HSE06 predicts that a Si DB backed by three Si atoms near the Si(001)/Al$_2$O$_3$ interface (0.6 Å into the Si from interface 2, the lower (001) face of Si against Al2O3) (remark: one site in one model; shallow levels aren't counted) has a preferred charge state for a Fermi level at the Si valence-band edge of 1 e and an equilibrium charge state at E$_F$ = E$_C$ in Si of -1 e.
HISS predicts that a Si dangling bond (backed by three Si) near the interface of HfO2/nitrided SiO2 on Si(001) (0.5 Å into the Si from interface 4, the lower (001) face of Si against SiO2) (remark: one site in one model; shallow levels aren't counted) has a preferred charge state for a Fermi level at the Si valence-band edge of 1 e and an equilibrium charge state at E$_F$ = E$_C$ in Si of -1 e.
HSE06 gives a silicon vacancy close to the Si(001)/Si$_3$N$_4$ interface (1.1 Å into the Si from interface 2, at a site bonded to 2 N + 2 Si) (remark: one site in one model; shallow levels aren't counted; includes a wider rearrangement of the stack) a preferred charge state for a Fermi level at the Si valence-band edge of 2 e and an equilibrium charge state at E$_F$ = E$_C$ in Si of -2 e.
HISS predicts that an N vacancy near the interface of Si4O5N2 on Si(001) (4.1 Å into the amorphous Si4O5N2 from interface 1, at a site bonded to 3 Si) (remark: one site in one model; shallow levels aren't counted; the defect moves or rebonds away from this site; includes a wider rearrangement of the stack) has a preferred charge state for a Fermi level at the Si valence-band edge of 1 e and an equilibrium charge state at E$_F$ = E$_C$ in Si of -1 e.